First-principles data

Task: estimate the detailed balance with unit sticking on RPBE//rev-vdW-DF2 result for C2H2 adsorbed on Mo(111) (remark: the same calculation in rev-vdW-DF2 missed its lab check on binding energies).
Answer: log10(k_des/s⁻¹) at 200 °C -10.7, log10(k_des/s⁻¹) at 300 °C -5.9 and log10(k_des/s⁻¹) at 400 °C -2.5

Task: estimate the PBE0-D3(BJ) result for the gas-phase reaction NbO(OEt)3 → NbO(OEt)2 + OEt.
Answer: Nb-O bond length to the leaving ligand in the reactant 1.891 Å, total bond order to the leaving ligand (Wiberg-Mayer analysis) 0.92, relaxed force constant of the dissociating bond 373 N/m, sum of Bader atomic charges over the leaving ligand in the reactant -0.58 e and vertical electronic dissociation energy (unrelaxed fragments) 469 kJ mol⁻¹